Calculations on KZnPuBr6 [P-31c] with r2SCAN+U yield a band centre from the valence band top (filled shells, Pu 5f) of -0.61 eV, an electrons per atom (filled shells, Br 4p) of 5.5 and a band centre from the valence band top (filled shells, Br 4p) of -2.04 eV. Calculations on HfP2S8 [C2/m] with r2SCAN+rVV10 yield a hole density of states mass of 2.1 m_e, an effective density of valence states at 300 K of 7.6e+19 per cm³ and a distance to the next valence band of 0.39 eV. Calculations on CaGeBi [Cmcm] with r2SCAN+rVV10 yield an interband ε2 (3 eV) of 12 and an interband ε2 (5 eV) of 7.1. Calculations on Nb2Mo2C3 [C2/m] with r2SCAN yield a plasma frequency of 4.05 eV, a rms Fermi velocity of 3.93 ×10⁵ m/s, a resistivity times mean free path of 13.5 ×10⁻¹⁶ Ω m², a lowest plasma frequency of 3.29 eV, a highest plasma frequency of 4.43 eV and a resistivity times mean free path along best axis of 11.6 ×10⁻¹⁶ Ω m². With HSE06, we obtain for CeMgInCl6 [P-31c] a sizes of the largest moments within atomic spheres (Ce) of 0.98 μB. With r2SCAN, we obtain for Ti6Sn2As [P-62m] a states at the Fermi level of 0.55 per eV per atom. With r2SCAN, we obtain for RhCu2Zn [I-4m2] a nearest neighbours (Cu–Cu) of 2.56 Å, a nearest neighbours (Rh–Cu) of 2.56 Å and a nearest neighbours (Rh–Zn) of 2.56 Å. With HSE06, we obtain for Pd6Au5Sb [Immm] a calculated band gap with spin-orbit coupling of 0.00 eV. Calculations on NaLi3ZnTeO6 [C2] with r2SCAN+SOC yield a valence spin splitting of 8 meV and a conduction spin splitting of 0.00 meV. With r2SCAN+U, we obtain for Na3Fe5O9 [C2/c] an energy above hull of 10 meV/atom and a density of 3.81 g/cm³. Calculations on La2Ru2Al [Immm] with r2SCAN yield a mean Bader charge (La) of 1.23 e, a mean Bader charge (Ru) of -1.87 e and a mean Bader charge (Al) of 1.27 e. Calculations on TlVCl3 [P63/mmc] with HSE06 yield a calculated least direct gap of 3.58 eV and a calculated band gap with spin-orbit coupling of 3.01 eV. Calculations on YWC2 [Pnma] with r2SCAN yield an interband ε2 (0.5 eV) of 53, an interband ε2 (0.75 eV) of 38, an interband ε2 (1 eV) of 21, an interband ε2 (1.25 eV) of 12, an interband ε2 (1.5 eV) of 13 and an interband ε2 (2 eV) of 18. Calculations on SrZnSi2 [Pnma] with r2SCAN yield a resistivity times mean free path along worst axis of 151 ×10⁻¹⁶ Ω m². With r2SCAN+rVV10, we obtain for Rb5AuAs2 [P6_3/mmc] a gap slope with pressure of 108 meV/GPa, a calculated gap slope with log volume of -1.96 eV, a calculated least direct gap slope with log volume of -2.63 eV and a hydrostatic bulk modulus of 18.2 GPa. Calculations on BaPdAuAl2 [P4/nmm] with r2SCAN yield a mean Bader charge (Ba) of 1.26 e, a mean Bader charge (Pd) of -1.61 e, a mean Bader charge (Au) of -2.40 e and a mean Bader charge (Al) of 1.38 e. Calculations on NpBr2Cl2 [Cmmm] with r2SCAN+rVV10 yield a largest spin moment within a sphere of 2.94 μB. Calculations on AuGaSn [P-1] with r2SCAN yield an interband ε2 (0.5 eV) of 46, an interband ε2 (0.75 eV) of 49, an interband ε2 (1 eV) of 51, an interband ε2 (1.25 eV) of 45, an interband ε2 (1.5 eV) of 43 and an interband ε2 (2 eV) of 35. With r2SCAN, we obtain for CaNiAl [Pnma] a formation energy of -0.3 eV per atom. Calculations on CaAuGaAl [Cmc21] with r2SCAN yield a permittivity at 633 nm (ε1) of -1.4 and a permittivity at 633 nm (ε2) of 24. Calculations on CoNi2B [Cmcm] with r2SCAN yield a mean Bader basin volume (Co) of 10.0 Å³, a mean Bader basin volume (Ni) of 10.0 Å³ and a mean Bader basin volume (B) of 7.0 Å³. With r2SCAN, we obtain for CrO(SeO4) [P-1] a shear modulus of 57.7 GPa, a Young's modulus of 139 GPa, a Poisson ratio of 0.20, a density of 4.13 g/cm³, a hydrostatic bulk modulus of 60.9 GPa and a universal anisotropy index of 2.2. With HSE06, we obtain for Ni2HfTe3 [P21/m] a calculated band gap of 0.0 eV. Calculations on V6MnSi [Pm-3] with r2SCAN yield an interband ε2 (3 eV) of 20 and an interband ε2 (5 eV) of 11.